Computed values

Crystal, System, Functional, Remark, Energy of the doublet relative to the quartet [kJ mol⁻¹]
gaseous Co(SiHCl2)(tmeda)Cl, tmeda: tetramethylethylenediamine, PBE0-D3(BJ)//ωB97X-D3(BJ), -, 45.2
gaseous Ir(CH3O)2F4, -, r2SCAN-D4//ωB97X-D3(BJ), "the doublet is spin-contaminated, so the true gap may be twice this; strong spin-orbit coupling is left out", 25.4